First-principles data

Crystal  System  Method  sum of the sphere-projected local magnetic moments on the GeBr at 20.48 fs [Bohr magnetons]  sum of the sphere-projected local magnetic moments on the GeBr at 39.89 fs [Bohr magnetons]  sum of the sphere-projected local magnetic moments on the GeBr at 61.03 fs [Bohr magnetons]  sum of the sphere-projected local magnetic moments on the GeBr at 89.19 fs [Bohr magnetons]  sum of the sphere-projected local magnetic moments on the GeBr at 120 fs [Bohr magnetons]  sum of the sphere-projected local magnetic moments on the GeBr at 158.44 fs [Bohr magnetons]
clean Ge(100)-p(2×2) buckled-dimer surface after addition of 1.6 Br atoms per nm²  recoil ejection of GeBr from the surface, kick along the outward normal to the group GeBr as a whole, which has 3 Ge-Ge bonds to the surface and whose Ge lies 2.18 Å below the highest atom, 1.28 nm² cell at 0 K, one trajectory after a recoil of 6.775 eV  r²SCAN molecular dynamics  0.00  0.00  0.00  0.00  0.06  0.15